Relaxed structures from a DFT study of C on Si's site near the interface of SiO2 on 4H-SiC(1-100)

They can include metastable forms and reference structures, such as a clean host or a free molecule. Learned potentials proposed many of the starting structures, and made any amorphous part.

A periodic cell (C81H4O69Si111, charge -1, net moment 1 μB), relaxed in HSE06:
265
Lattice="12.3112 0 0 0 10.0772 0 -0.1149 0.7693 25.09" pbc="T T T"
Si 7.595 5.087 0.232
Si 4.574 5.188 0.226
C 7.745 7.024 0.232
C 4.635 7.118 0.191
H 3.063 10.032 0.165
Si 1.505 5.289 0.332
C 1.502 7.183 0.268
Si 10.752 5.146 0.381
C 10.738 7.043 0.39
Si 3.121 2.785 1.121
Si 3.092 7.762 1.138
Si 6.171 7.785 1.055
C 6.173 9.662 1.11
Si 0.001 2.647 1.17
Si 9.113 2.703 1.22
C 6.096 4.399 1.175
C 0.004 4.537 1.189
C 9.159 4.541 1.151
C 3.05 4.668 1.21
Si 9.196 7.766 1.21
Si 12.286 7.766 1.197
C 12.245 9.645 1.214
C 3.085 9.654 1.196
C 9.178 9.678 1.198
C 6.108 2.894 1.627
Si 1.529 0.199 2.04
Si 7.606 0.247 2.05
Si 4.67 0.265 1.972
C 1.582 2.09 2.037
C 4.752 2.208 1.978
C 7.462 2.191 2.042
Si 10.715 0.195 2.098
C 10.715 2.088 2.074
Si 6.122 5.224 2.908
Si 9.182 5.224 2.927
C 6.158 7.132 2.865
C 3.066 7.151 2.93
Si 12.294 5.209 2.955
Si 3.062 5.261 2.961
C 9.212 7.122 2.962
C 12.292 7.11 2.956
Si 1.534 2.717 3.811
Si 4.608 2.743 3.799
Si 7.635 2.738 3.832
Si 10.741 2.715 3.827
C 4.592 4.627 3.836
C 7.657 4.621 3.833
C 10.735 4.604 3.822
Si 10.752 7.745 3.838
Si 1.525 7.759 3.824
Si 4.619 7.782 3.776
Si 7.665 7.766 3.806
C 1.514 9.646 3.824
C 4.611 9.677 3.784
C 7.667 9.661 3.829
C 1.522 4.608 3.85
C 10.741 9.633 3.859
Si -0.022 0.198 4.711
Si 3.067 0.203 4.682
Si 6.13 0.212 4.702
Si 9.201 0.201 4.718
C -0.021 2.095 4.702
C 3.063 2.098 4.696
C 6.121 2.102 4.718
C 9.2 2.097 4.711
Si 1.512 5.24 5.616
Si 10.742 5.239 5.594
Si 4.593 5.253 5.591
Si 7.666 5.252 5.594
C 1.518 7.135 5.612
C 7.672 7.145 5.593
C 10.751 7.13 5.614
C 4.604 7.15 5.576
Si -0.03 2.72 6.471
Si 3.052 2.721 6.461
Si 6.13 2.725 6.465
Si 9.21 2.722 6.481
C 3.057 4.613 6.501
C 6.126 4.615 6.475
C 9.21 4.612 6.487
C 12.273 4.61 6.498
Si -0.026 7.757 6.497
Si 3.065 7.761 6.477
Si 6.138 7.767 6.47
Si 9.211 7.763 6.485
C -0.025 9.645 6.493
C 3.054 9.649 6.473
C 6.136 9.652 6.48
C 9.215 9.651 6.497
C 1.501 2.095 7.35
C 4.592 2.095 7.329
Si 4.593 10.277 7.346
C 7.67 2.098 7.355
C 10.754 2.104 7.389
Si 1.512 10.278 7.362
Si 7.675 10.281 7.362
Si 10.754 10.282 7.383
Si 6.125 5.243 8.233
C 6.147 7.134 8.244
Si 3.055 5.238 8.279
Si 9.213 5.244 8.258
Si 12.263 5.239 8.275
C -0.035 7.132 8.286
C 3.064 7.133 8.269
C 9.213 7.137 8.266
Si 1.489 2.71 9.115
Si 4.595 2.72 9.073
Si 7.668 2.723 9.115
C 1.49 4.601 9.147
C 7.66 4.611 9.096
Si 4.624 7.747 9.136
Si 1.515 7.756 9.146
Si 7.678 7.764 9.144
C 1.504 9.643 9.148
C 4.598 9.631 9.116
C 7.684 9.649 9.138
Si 10.754 2.726 9.174
C 4.61 4.609 9.167
C 10.73 4.619 9.21
Si 10.733 7.762 9.175
C 10.759 9.652 9.168
C 3.053 2.059 9.904
C 6.112 2.084 9.951
C 9.2 2.094 10.014
Si 3.062 10.239 9.997
Si 6.132 10.278 9.982
Si 9.22 10.288 10.035
C -0.012 2.109 10.099
Si -0.021 10.282 10.074
Si 7.65 5.247 10.837
Si 1.48 5.246 10.91
C 1.518 7.137 10.927
C 4.668 7.126 10.924
C 7.682 7.147 10.93
Si 4.649 5.232 10.971
Si 10.716 5.268 11.012
C 10.711 7.162 10.986
Si 3.035 2.71 11.597
Si 6.069 2.687 11.699
C 3.033 4.597 11.733
C 6.14 9.691 11.75
Si 9.211 2.697 11.782
C 6.208 4.56 11.847
C 9.119 4.576 11.779
Si 3.111 7.706 11.763
Si -0.032 7.769 11.802
Si 6.177 7.817 11.821
C 3.076 9.579 11.783
C 9.223 9.708 11.827
Si -0.013 2.76 11.911
C -0.048 4.657 11.923
Si 9.174 7.832 11.862
C -0.018 9.634 11.877
C 1.614 2.06 12.641
C 4.514 2.104 12.578
C 7.604 2.132 12.624
Si 4.593 10.291 12.635
C 10.737 2.096 12.705
Si 1.571 10.231 12.678
Si 7.65 10.343 12.657
Si 10.763 10.301 12.782
O 8.694 4.951 13.134
O 3.281 6.931 13.215
O 12.227 7.105 13.302
Si 2.984 5.343 13.434
Si 7.152 4.454 13.505
O 6.387 7.517 13.451
O 8.972 7.579 13.494
Si 0.076 5.511 13.61
H 10.672 2.487 13.729
O 2.118 2.537 13.922
O 7.316 2.843 13.863
H 4.633 9.841 14.041
Si 3.757 2.788 14.109
O 1.561 5.26 14.18
O 1.732 9.727 14.212
O 7.611 9.737 14.173
O 3.992 4.411 14.312
Si 7.659 8.111 14.323
O 10.818 9.836 14.357
O 6.623 5.12 14.842
O 11.396 5.09 14.815
O 4.181 2.089 15.474
O 2.795 7.741 15.724
Si 1.764 9 15.652
O 7.66 7.829 15.915
O 0.238 8.524 15.938
Si 11.186 9.41 15.882
Si 11.347 4.667 16.377
Si 6.104 5.154 16.368
O 11.039 3.08 16.451
O 5.069 6.4 16.459
O 9.959 8.673 16.601
O 2.287 10.084 16.747
O 11.525 0.609 16.79
Si 3.978 7.518 16.824
Si 4.198 2.829 16.913
O 5.487 3.775 16.943
O 2.961 3.847 17.116
O 0.458 4.913 17.147
O 10.131 5.413 17.11
O 4.624 9.011 17.081
O 7.429 5.256 17.231
Si 8.511 8.337 17.24
Si 11.71 2.02 17.473
O 0.947 2.411 17.713
Si 3.595 10.132 17.716
O 4.188 1.553 17.913
Si 1.537 3.913 17.856
Si 8.79 5.5 18.015
O 7.778 9.606 17.981
O 3.225 7.104 18.198
O 8.678 7.113 18.323
O 11.051 2.115 18.932
O 8.844 4.326 19.146
O 3.201 9.58 19.186
O 1.804 4.314 19.391
Si 8 10.159 19.531
Si 3.334 7.997 19.552
O 9.573 9.756 19.654
O 7.873 1.745 19.8
O 4.825 7.727 20.094
Si 8.533 3.215 20.331
O 11.698 8.151 20.365
Si 11.278 2.143 20.538
O 2.083 7.608 20.467
O 6.992 9.257 20.482
Si 10.66 9.349 20.777
Si 1.207 4.328 20.896
O 0.191 3.074 21.018
O 9.9 2.776 21.081
O 0.401 5.733 21.065
Si 0.617 7.341 21.09
Si 6.098 7.984 21.061
O 11.517 10.704 21.057
O 6.949 6.608 21.208
O 7.778 4.14 21.452
O 2.431 4.138 21.962
O 9.671 8.924 21.968
Si 7.783 5.601 22.193
O 9.225 6.384 22.367
O 5.435 8.146 22.509
O 0.619 7.896 22.59
Si 9.354 7.844 23.099
O 2.943 8.89 23.148
Si 2.763 4.496 23.514
Si 4.495 8.813 23.624
O 7.299 5.449 23.739
Si 1.416 8.774 23.672
O 0.772 10.287 23.709
O 5.035 10.32 23.692
O 7.678 0.83 23.848
O 4.107 5.396 23.787
O 10.5 0.871 23.92
O 1.484 5.433 23.919
O 7.978 8.152 23.937
H 10.69 5.503 24.06
O 10.629 8.099 24.071
Si 6.138 1.19 24.449
O 5.806 2.692 24.45
Si 11.986 1.031 24.585
Si 9.05 1.205 24.601
O 2.825 3.257 24.584
O -0.083 2.649 24.786
O 9.07 2.828 24.82

A periodic cell (C81H4O69Si111, charge -1, net moment 1 μB), relaxed in HSE06:
265
Lattice="12.3112 0 0 0 10.0772 0 -0.1149 0.7693 25.09" pbc="T T T"
Si 7.578 5.049 0.227
Si 4.506 5.288 0.165
C 7.731 7.006 0.238
C 4.61 7.223 0.161
H 3.042 10.052 0.202
Si 1.461 5.312 0.323
C 1.495 7.204 0.252
Si 10.727 5.119 0.374
C 10.737 7.012 0.374
C 5.64 2.873 0.997
C 5.976 4.388 1.038
Si 3.021 2.808 1.108
Si 3.067 7.782 1.146
Si 6.169 7.78 1.071
Si -0.005 2.643 1.176
C 9.144 4.512 1.159
C 12.296 4.534 1.183
C 3.012 4.699 1.177
Si 9.204 7.724 1.209
Si 12.272 7.758 1.19
C 9.193 9.61 1.189
C 12.235 9.633 1.208
C 3.063 9.655 1.225
C 6.19 9.67 1.222
Si 9.187 2.659 1.299
C 4.618 2.201 1.907
Si 1.504 0.199 2.048
Si 4.633 0.252 2.027
C 1.547 2.089 2.032
Si 7.709 0.209 2.145
Si 10.717 0.182 2.107
C 10.797 2.071 2.095
C 7.814 1.989 2.194
C 6.155 7.075 2.845
Si 6.115 5.15 2.855
Si 9.176 5.188 2.926
Si 3.05 5.251 2.945
C 3.061 7.139 2.926
C 12.29 7.095 2.949
Si 12.282 5.192 2.954
C 9.217 7.086 2.963
Si 1.53 2.702 3.81
Si 4.622 2.715 3.76
Si 7.694 2.665 3.821
Si 10.754 2.683 3.849
C 1.518 4.593 3.843
C 4.588 4.597 3.808
C 7.65 4.568 3.814
C 10.734 4.577 3.827
Si 1.518 7.745 3.823
Si 4.62 7.747 3.772
Si 7.669 7.706 3.818
Si 10.75 7.723 3.84
C 1.507 9.632 3.827
C 4.607 9.648 3.806
C 7.676 9.579 3.882
C 10.741 9.61 3.865
Si 3.062 0.181 4.69
Si 6.142 0.18 4.708
Si 9.208 0.176 4.742
Si 12.286 0.18 4.721
C -0.005 2.075 4.72
C 3.078 2.076 4.667
C 6.134 2.07 4.694
C 9.236 2.069 4.776
Si 1.514 5.22 5.612
Si 4.601 5.222 5.574
Si 7.667 5.204 5.582
Si 10.743 5.213 5.596
C 1.519 7.115 5.609
C 4.609 7.122 5.569
C 7.676 7.094 5.6
C 10.755 7.105 5.616
Si 3.065 2.698 6.447
Si 6.139 2.693 6.448
Si -0.02 2.698 6.483
Si 9.233 2.695 6.51
C 3.063 4.59 6.489
C 6.126 4.581 6.467
C 9.215 4.585 6.492
C 12.278 4.589 6.5
Si -0.024 7.735 6.499
Si 3.069 7.738 6.472
Si 6.146 7.737 6.468
Si 9.214 7.732 6.489
C -0.022 9.623 6.5
C 3.056 9.627 6.476
C 6.141 9.623 6.487
C 9.225 9.618 6.516
C 1.518 2.074 7.348
C 4.6 2.07 7.322
Si 4.599 10.253 7.346
C 7.675 2.071 7.359
C 10.774 2.08 7.416
Si 1.517 10.257 7.365
Si 7.682 10.256 7.367
Si 10.761 10.259 7.396
Si 6.13 5.217 8.225
C 6.151 7.109 8.244
Si 3.062 5.216 8.27
Si 9.217 5.221 8.259
Si 12.268 5.219 8.275
C -0.03 7.112 8.288
C 3.07 7.111 8.265
C 9.219 7.113 8.272
Si 1.501 2.69 9.114
Si 4.602 2.698 9.067
Si 7.672 2.7 9.114
C 1.498 4.581 9.144
C 7.663 4.588 9.095
Si 1.521 7.737 9.144
Si 4.63 7.726 9.133
Si 7.683 7.742 9.145
C 4.603 9.609 9.117
C 7.689 9.627 9.144
Si 10.767 2.706 9.187
C 4.615 4.588 9.162
C 10.736 4.599 9.213
Si 10.738 7.742 9.18
C 1.51 9.624 9.151
C 10.767 9.63 9.178
C 3.063 2.04 9.905
C 6.116 2.064 9.952
C 9.206 2.075 10.018
Si 3.069 10.221 9.998
Si 6.136 10.258 9.982
Si 9.226 10.269 10.038
C 0.002 2.091 10.107
Si -0.013 10.264 10.078
Si 7.655 5.229 10.834
Si 1.488 5.229 10.905
C 1.525 7.12 10.926
C 4.672 7.108 10.924
C 7.687 7.128 10.933
Si 4.654 5.214 10.967
Si 10.722 5.252 11.011
C 10.717 7.145 10.991
Si 3.043 2.694 11.597
Si 6.075 2.671 11.697
C 3.039 4.582 11.732
Si 9.217 2.682 11.783
C 6.213 4.544 11.844
C 9.125 4.561 11.778
Si 3.117 7.69 11.763
Si -0.024 7.755 11.801
Si 6.182 7.801 11.82
C 3.082 9.563 11.785
C 6.145 9.675 11.751
C 9.229 9.692 11.831
Si -0.002 2.746 11.914
C -0.039 4.642 11.92
Si 9.18 7.816 11.865
C -0.01 9.619 11.88
C 1.624 2.047 12.645
C 4.522 2.089 12.58
C 7.61 2.12 12.625
Si 4.599 10.276 12.636
C 10.745 2.084 12.704
Si 1.578 10.218 12.677
Si 7.655 10.332 12.655
Si 10.77 10.289 12.779
O 8.697 4.939 13.132
O 3.282 6.92 13.22
O 12.243 7.095 13.304
Si 2.989 5.33 13.431
Si 7.156 4.441 13.501
O 6.39 7.507 13.453
O 8.975 7.568 13.499
Si 0.086 5.499 13.601
H 10.679 2.472 13.729
O 2.129 2.519 13.927
O 7.319 2.831 13.864
H 4.638 9.829 14.043
Si 3.767 2.778 14.108
O 1.566 5.242 14.18
O 1.739 9.718 14.212
O 7.615 9.731 14.172
O 4 4.402 14.31
Si 7.662 8.106 14.319
O 10.827 9.836 14.358
O 6.629 5.114 14.836
O 11.393 5.082 14.797
O 4.197 2.097 15.483
Si 1.769 9.015 15.66
O 2.795 7.754 15.754
O 7.661 7.84 15.915
Si 11.19 9.43 15.885
O 0.243 8.549 15.961
Si 11.336 4.692 16.363
Si 6.106 5.175 16.358
O 5.082 6.429 16.443
O 11.006 3.112 16.47
O 9.963 8.693 16.602
O 2.296 10.117 16.738
O 11.51 0.639 16.787
Si 3.998 7.545 16.833
Si 4.197 2.854 16.912
O 5.479 3.809 16.953
O 2.948 3.859 17.109
O 0.45 4.938 17.128
O 10.131 5.473 17.082
O 4.635 9.044 17.082
O 7.431 5.283 17.224
Si 8.509 8.372 17.229
Si 11.684 2.047 17.48
O 0.921 2.438 17.72
Si 3.601 10.165 17.709
Si 1.523 3.937 17.844
O 4.192 1.584 17.921
Si 8.795 5.549 17.992
O 7.786 9.659 17.952
O 3.288 7.125 18.229
O 8.668 7.155 18.322
O 11.021 2.136 18.939
O 8.868 4.38 19.125
O 3.196 9.619 19.177
O 1.781 4.353 19.377
Si 7.995 10.228 19.495
Si 3.324 8.045 19.566
O 9.558 9.811 19.657
O 7.861 1.814 19.761
O 4.774 7.804 20.212
Si 8.519 3.281 20.3
O 2.038 7.655 20.425
O 11.659 8.2 20.402
O 6.977 9.344 20.442
Si 11.242 2.188 20.544
Si 10.624 9.403 20.799
Si 1.173 4.372 20.876
O 0.156 3.122 21.007
O 11.478 0.68 21.085
O 9.864 2.833 21.082
O 0.371 5.777 21.05
Si 0.594 7.383 21.086
Si 6.075 8.133 21.112
O 6.869 6.729 21.316
O 7.728 4.224 21.39
O 2.397 4.175 21.942
O 9.62 8.981 21.981
Si 7.756 5.664 22.181
O 9.202 6.431 22.339
O 5.489 8.535 22.547
O 0.667 7.92 22.588
Si 9.339 7.875 23.1
O 2.942 9.07 23.161
Si 2.705 4.54 23.494
O 7.304 5.425 23.722
O 4.047 5.46 23.734
Si 1.415 8.832 23.674
Si 4.479 9.062 23.675
O 0.728 10.317 23.692
O 10.458 0.865 23.916
O 7.574 1.058 23.948
O 1.42 5.447 23.909
O 4.941 10.634 23.863
O 7.968 8.185 23.952
H 10.663 5.477 24.05
O 10.628 8.09 24.056
Si 11.948 1.04 24.588
O 2.821 3.289 24.552
Si 9.046 1.236 24.656
Si 6.132 1.28 24.717
O -0.098 2.65 24.782
O 9.152 2.844 24.862
O 5.863 2.908 24.959

A periodic cell (C81H4O69Si111, charge -2), relaxed in HSE06:
265
Lattice="12.3112 0 0 0 10.0772 0 -0.1149 0.7693 25.09" pbc="T T T"
Si 7.58 5.084 0.237
Si 4.582 5.185 0.232
C 7.743 7.021 0.231
C 4.631 7.117 0.194
H 3.059 10.031 0.166
Si 1.504 5.284 0.334
C 1.499 7.18 0.269
Si 10.743 5.139 0.387
C 10.737 7.037 0.392
Si 3.127 2.776 1.123
Si 3.092 7.761 1.141
Si 6.17 7.783 1.068
C 6.171 9.665 1.102
Si -0.001 2.644 1.179
Si 9.101 2.695 1.225
C 6.087 4.429 1.162
C 0 4.534 1.189
C 9.152 4.537 1.154
C 3.046 4.665 1.208
Si 9.194 7.764 1.209
Si 12.284 7.763 1.199
C 3.081 9.648 1.196
C 12.244 9.642 1.217
C 9.181 9.673 1.197
C 6.096 2.996 1.89
Si 1.531 0.199 2.042
Si 4.668 0.276 1.964
Si 7.604 0.256 2.045
C 1.579 2.088 2.038
C 4.721 2.193 1.971
C 7.484 2.175 2.048
Si 10.712 0.194 2.1
C 10.714 2.086 2.077
Si 6.119 5.154 2.898
Si 9.178 5.224 2.93
C 6.158 7.119 2.873
C 3.064 7.152 2.93
Si 12.293 5.205 2.957
Si 3.061 5.262 2.96
C 9.212 7.122 2.962
C 12.292 7.109 2.959
Si 4.67 2.77 3.747
Si 1.549 2.714 3.815
Si 10.733 2.712 3.832
Si 7.596 2.754 3.802
C 1.519 4.608 3.849
C 4.574 4.644 3.844
C 7.67 4.63 3.843
C 10.736 4.603 3.823
Si 10.749 7.747 3.835
Si 1.527 7.762 3.821
Si 4.628 7.778 3.769
Si 7.656 7.763 3.8
C 1.516 9.647 3.827
C 4.612 9.673 3.782
C 7.668 9.658 3.828
C 10.741 9.634 3.862
Si -0.021 0.201 4.708
Si 3.075 0.219 4.677
Si 6.13 0.211 4.697
Si 9.196 0.212 4.714
C -0.019 2.097 4.703
C 3.079 2.106 4.695
C 6.123 2.088 4.731
C 9.194 2.102 4.717
Si 1.515 5.239 5.612
Si 10.74 5.238 5.591
Si 4.59 5.255 5.586
Si 7.668 5.253 5.589
C 1.518 7.135 5.614
C 7.673 7.146 5.598
C 10.75 7.13 5.616
C 4.604 7.152 5.581
Si 3.056 2.72 6.448
Si -0.029 2.719 6.468
Si 6.129 2.722 6.458
Si 9.209 2.721 6.473
C 3.056 4.614 6.506
C 6.125 4.614 6.476
C 9.211 4.613 6.493
C 12.273 4.611 6.499
Si -0.026 7.757 6.492
Si 3.067 7.764 6.472
Si 6.138 7.766 6.468
Si 9.209 7.764 6.481
C -0.025 9.646 6.495
C 6.136 9.647 6.484
C 3.055 9.651 6.474
C 9.215 9.651 6.499
C 4.592 2.095 7.333
Si 4.595 10.278 7.341
C 1.502 2.096 7.353
C 7.67 2.098 7.36
C 10.755 2.105 7.394
Si 1.514 10.28 7.356
Si 7.674 10.282 7.358
Si 10.753 10.284 7.378
Si 6.126 5.241 8.228
C 6.147 7.132 8.248
Si 3.055 5.237 8.275
Si 9.213 5.243 8.255
Si 12.263 5.239 8.272
C -0.035 7.132 8.288
C 3.064 7.133 8.272
C 9.214 7.137 8.269
Si 1.489 2.71 9.111
Si 4.595 2.719 9.069
Si 7.669 2.723 9.111
C 1.489 4.601 9.15
C 7.66 4.611 9.099
Si 4.625 7.747 9.133
Si 1.516 7.757 9.143
Si 7.678 7.763 9.141
C 1.504 9.643 9.149
C 4.599 9.63 9.118
C 7.684 9.649 9.141
Si 10.755 2.726 9.171
C 4.61 4.609 9.17
C 10.73 4.619 9.213
Si 10.733 7.763 9.172
C 10.76 9.652 9.169
C 3.053 2.059 9.906
C 6.112 2.084 9.954
C 9.2 2.094 10.018
Si 3.062 10.24 9.993
Si 6.132 10.278 9.979
Si 9.22 10.289 10.032
C -0.012 2.11 10.103
Si -0.02 10.283 10.07
Si 7.651 5.247 10.835
Si 1.48 5.246 10.907
C 1.518 7.137 10.929
C 4.668 7.126 10.927
C 7.683 7.147 10.933
Si 4.649 5.232 10.968
Si 10.716 5.268 11.009
C 10.711 7.162 10.988
Si 3.034 2.71 11.595
Si 6.07 2.687 11.696
C 3.033 4.597 11.735
Si 9.211 2.697 11.781
C 6.208 4.56 11.849
C 9.119 4.577 11.782
Si 3.111 7.706 11.761
Si -0.031 7.769 11.8
Si 6.178 7.817 11.82
C 3.076 9.579 11.784
C 6.14 9.691 11.752
C 9.223 9.708 11.829
Si -0.013 2.76 11.909
C -0.048 4.657 11.925
Si 9.175 7.832 11.861
C -0.018 9.634 11.878
C 1.614 2.061 12.642
C 4.515 2.105 12.579
C 7.604 2.133 12.626
Si 4.593 10.292 12.633
C 10.737 2.096 12.707
Si 1.571 10.232 12.675
Si 7.65 10.343 12.656
Si 10.763 10.301 12.779
O 8.694 4.951 13.139
O 3.279 6.932 13.217
O 12.229 7.106 13.304
Si 2.983 5.344 13.431
Si 7.152 4.453 13.503
O 6.388 7.519 13.454
O 8.974 7.58 13.496
Si 0.078 5.511 13.606
H 10.673 2.486 13.731
O 2.118 2.535 13.925
O 7.317 2.844 13.867
H 4.632 9.844 14.04
Si 3.757 2.789 14.106
O 1.561 5.26 14.182
O 1.729 9.731 14.213
O 7.613 9.739 14.175
O 3.989 4.413 14.316
Si 7.661 8.112 14.322
O 10.818 9.837 14.358
O 6.623 5.119 14.842
O 11.398 5.091 14.814
O 4.181 2.092 15.475
Si 1.764 9.003 15.649
O 2.795 7.745 15.723
O 7.662 7.83 15.915
O 0.239 8.524 15.94
Si 11.187 9.411 15.88
O 11.042 3.079 16.448
Si 11.347 4.666 16.373
Si 6.103 5.156 16.366
O 5.069 6.403 16.459
O 9.961 8.675 16.603
O 2.286 10.086 16.747
O 11.528 0.609 16.789
Si 3.978 7.521 16.823
Si 4.195 2.832 16.912
O 5.484 3.779 16.945
O 2.96 3.851 17.117
O 0.456 4.914 17.148
O 10.128 5.411 17.105
O 4.624 9.015 17.079
O 7.427 5.258 17.232
Si 8.512 8.336 17.241
Si 11.711 2.02 17.473
O 0.948 2.412 17.71
Si 3.594 10.134 17.717
O 4.185 1.555 17.912
Si 1.536 3.915 17.859
Si 8.79 5.496 18.015
O 7.778 9.602 17.985
O 3.222 7.108 18.195
O 8.683 7.11 18.321
O 11.053 2.116 18.929
O 8.847 4.316 19.137
O 3.2 9.581 19.184
O 1.804 4.316 19.391
Si 8 10.153 19.54
Si 3.336 7.997 19.553
O 9.575 9.754 19.655
O 7.872 1.74 19.798
O 4.832 7.728 20.078
Si 8.533 3.212 20.332
O 11.701 8.153 20.358
Si 11.28 2.143 20.538
O 2.083 7.606 20.462
O 6.991 9.251 20.486
Si 10.663 9.347 20.781
Si 1.208 4.333 20.902
O 0.191 3.077 21.011
O 11.523 10.703 21.049
O 9.901 2.772 21.076
O 0.397 5.736 21.057
Si 0.617 7.344 21.093
Si 6.096 7.975 21.066
O 6.951 6.601 21.195
O 7.781 4.143 21.441
O 2.43 4.146 21.961
O 9.675 8.925 21.969
Si 7.789 5.602 22.193
O 9.23 6.392 22.344
O 5.415 8.114 22.503
O 0.618 7.904 22.586
Si 9.354 7.842 23.102
O 2.942 8.884 23.146
Si 2.76 4.502 23.522
Si 4.495 8.798 23.632
O 7.317 5.448 23.732
Si 1.418 8.774 23.681
O 0.772 10.286 23.71
O 5.054 10.294 23.673
O 7.69 0.825 23.844
O 4.098 5.406 23.783
O 10.504 0.865 23.917
O 1.475 5.438 23.913
O 7.976 8.146 23.929
H 10.683 5.501 24.063
O 10.63 8.092 24.07
Si 6.137 1.193 24.433
O 5.792 2.684 24.369
Si 11.986 1.029 24.592
Si 9.053 1.206 24.605
O 2.81 3.26 24.579
O -0.085 2.646 24.79
O 9.088 2.828 24.817
